Simulation summary

r²SCAN+rVV10 gives a loss peak (mostly the O-H stretch of OH bonded to Si; the lower in wavenumber of 2 such) in the infrared difference spectrum (after less before, reacting groups only, field normal to the surface, 20 cm-1 line width) of the step O-H* + SiH2I2 → O-SiH2I* + HI on amorphous SiO2 with 4.1 OH/nm² (lateral cell size 1.5 nm²) (remark: not checked against measurements; one small patch, and a learned potential made the glass; the product may have lower forms) a decrease in IR intensity per cell (single-line equivalent, matched by peak height) of 5.3 km/mol.